Computed values

Within r2SCAN meta-GGA, Si3Ge (P-4m2) with Al on 2.08% of the Ge sites (2.5×10²⁰ cm⁻³) (ordered alloy, periodic array of neutral dopants, at the undoped r2SCAN lattice, no spin-orbit coupling) (remark: not checked against measurements) is found to have a ΔE_V on doping (host-core aligned) of 0.054 eV, a Bloch character retained by the valence band edge of 93 %, an Al character at the top of the valence band of 1.6 %, a CBM energy of the doped crystal relative to the pristine CBM, after alignment at the host cores of 0.026 eV, a spectral weight retained by the conduction band edge of 99 % and an Al character of the CBM of 0.4 %.
Within TASK on r2SCAN geometries, Ti-doped SnO₂ (P42/mnm, 3.12% of Sn sites substituted, 8.6×10²⁰ cm⁻³) (periodic array of neutral dopants, at the undoped r2SCAN lattice, no spin-orbit coupling) (remark: not checked against measurements) is found to have a ΔE_V on doping (host-core aligned) of 0.028 eV, a Bloch character retained by the valence band edge of 99 %, a Ti character at the top of the valence band of 0.0 %, a CBM energy of the doped crystal relative to the pristine CBM, after alignment at the host cores of 0.107 eV, a spectral weight retained by the conduction band edge of 96 % and a Ti character of the CBM of 0.4 %.
Sb-doped Si (Fd-3m, 3.9×10²⁰ cm⁻³, 0.781 at.% substitutional Sb) (periodic array of neutral dopants, at the undoped r2SCAN lattice, no spin-orbit coupling) was studied in LAK on r2SCAN geometries (remark: not checked against measurements), where its ΔE_V on doping (host-core aligned) equals -0.021 eV, its Bloch character retained by the valence band edge equals 100 %, its Sb character at the top of the valence band equals 1.3 %, its CBM energy of the doped crystal relative to the pristine CBM, after alignment at the host cores equals -0.036 eV, its spectral weight retained by the conduction band edge equals 99 % and its Sb character of the CBM equals 3.0 %.
Within TASK on r2SCAN geometries, GaN (space group P6_3mc) doped with 6.1×10²⁰ cm⁻³ of Sn replacing 1.39% of the Ga atoms (periodic array of neutral dopants, at the undoped r2SCAN lattice, no spin-orbit coupling) (remark: not checked against measurements) is found to have a ΔE_V on doping (host-core aligned) of -0.026 eV, a Bloch character retained by the valence band edge of 99 %, a Sn character at the top of the valence band of 0.1 %, a CBM energy of the doped crystal relative to the pristine CBM, after alignment at the host cores of -0.125 eV, a spectral weight retained by the conduction band edge of 97 % and a Sn character of the CBM of 2.5 %.
Within TASK on r2SCAN geometries, SnO2 (P42/mnm) with W on 4.17% of the Sn sites (1.1×10²¹ cm⁻³) (periodic array of neutral dopants, at the undoped r2SCAN lattice, no spin-orbit coupling) (remark: not checked against measurements; dopant states pin the Fermi level, so the carrier count is an estimate) is found to have a ΔE_V on doping (host-core aligned) of -0.022 eV, a Bloch character retained by the valence band edge of 100 %, a W character at the top of the valence band of 0.0 %, a VBM exchange splitting ΔE_ex (minority − majority) of -0.006 eV, a CBM energy of the doped crystal relative to the pristine CBM, after alignment at the host cores of 0.090 eV and a spectral weight retained by the conduction band edge of 94 %.
GaN (space group P6_3mc) doped with 9.2×10²⁰ cm⁻³ of Zn replacing 2.08% of the Ga atoms (periodic array of neutral dopants, at the undoped r2SCAN lattice, no spin-orbit coupling) was studied in LAK on r2SCAN geometries (remark: not checked against measurements), where its ΔE_V on doping (host-core aligned) equals 0.114 eV, its Bloch character retained by the valence band edge equals 87 %, its Zn character at the top of the valence band equals 4.6 %, its CBM energy of the doped crystal relative to the pristine CBM, after alignment at the host cores equals 0.053 eV, its spectral weight retained by the conduction band edge equals 100 % and its Zn character of the CBM equals 0.5 %.
Within r2SCAN meta-GGA, heavily lead-doped SiGe (F-43m, 1.5×10²¹ dopant atoms/cm³ on 6.25% of the silicon sites) (ordered alloy, periodic array of neutral dopants, at the undoped r2SCAN lattice, no spin-orbit coupling) (remark: not checked against measurements) is found to have a ΔE_V on doping (host-core aligned) of 0.102 eV, a Bloch character retained by the valence band edge of 92 %, a Pb character at the top of the valence band of 6.6 %, a CBM energy of the doped crystal relative to the pristine CBM, after alignment at the host cores of 0.001 eV, a spectral weight retained by the conduction band edge of 96 % and a Pb character of the CBM of 4.5 %.
Within TASK on r2SCAN geometries, In2O3 (Ia-3) with H on 4.17% of the O sites (1.9×10²¹ cm⁻³) (periodic array of neutral dopants, at the undoped r2SCAN lattice, no spin-orbit coupling) (remark: not checked against measurements) is found to have a ΔE_V on doping (host-core aligned) of -0.048 eV, a Bloch character retained by the valence band edge of 94 %, a H character at the top of the valence band of 0.3 %, a CBM energy of the doped crystal relative to the pristine CBM, after alignment at the host cores of 0.291 eV, a spectral weight retained by the conduction band edge of 90 % and a H character of the CBM of 4.2 %.
the P63mc phase of ZnO incorporating 2.6×10²¹ S atoms per cm³ in place of 6.25% of its O atoms (periodic array of neutral dopants, at the undoped r2SCAN lattice, no spin-orbit coupling) was studied in TASK on r2SCAN geometries (remark: not checked against measurements), where its ΔE_V on doping (host-core aligned) equals 0.311 eV, its Bloch character retained by the valence band edge equals 58 %, its S character at the top of the valence band equals 20 %, its CBM energy of the doped crystal relative to the pristine CBM, after alignment at the host cores equals 0.183 eV, its spectral weight retained by the conduction band edge equals 93 % and its S character of the CBM equals 2.5 %.
Ge (Fd-3m) with In on 3.12% of the Ge sites (1.4×10²¹ cm⁻³) (periodic array of neutral dopants, at the undoped r2SCAN lattice, no spin-orbit coupling, conduction band edge taken at L) was studied in TASK on r2SCAN geometries (remark: not checked against measurements), where its ΔE_V on doping (host-core aligned) equals 0.236 eV, its Bloch character retained by the valence band edge equals 92 %, its In character at the top of the valence band equals 5.6 %, its CBM energy of the doped crystal relative to the pristine CBM, after alignment at the host cores equals 0.123 eV, its spectral weight retained by the conduction band edge equals 90 % and its In character of the CBM equals 1.2 %.
crystalline Si₃Ge (P-4m2) with 2.5×10²⁰ cm⁻³ of Bi impurities at 0.694% Si-site occupancy (ordered alloy, periodic array of neutral dopants, site beside 2 Si and 2 Ge, at the undoped r2SCAN lattice, site symmetry mm2, no spin-orbit coupling) was studied in LAK on r2SCAN geometries (remark: not checked against measurements; another form is close in energy, and other methods may prefer it), where its ΔE_V on doping (host-core aligned) equals -0.008 eV, its Bloch character retained by the valence band edge equals 99 %, its Bi character at the top of the valence band equals 0.8 %, its CBM energy of the doped crystal relative to the pristine CBM, after alignment at the host cores equals -0.020 eV, its spectral weight retained by the conduction band edge equals 99 % and its Bi character of the CBM equals 0.8 %.
the P63mc phase of ZnO incorporating 1.2×10²¹ Br atoms per cm³ in place of 2.78% of its O atoms (periodic array of neutral dopants, at the undoped r2SCAN lattice, no spin-orbit coupling) was studied in TASK on r2SCAN geometries (remark: not checked against measurements), where its ΔE_V on doping (host-core aligned) equals 0.008 eV, its Bloch character retained by the valence band edge equals 91 %, its Br character at the top of the valence band equals 0.4 %, its CBM energy of the doped crystal relative to the pristine CBM, after alignment at the host cores equals -0.039 eV, its spectral weight retained by the conduction band edge equals 97 % and its Br character of the CBM equals 0.9 %.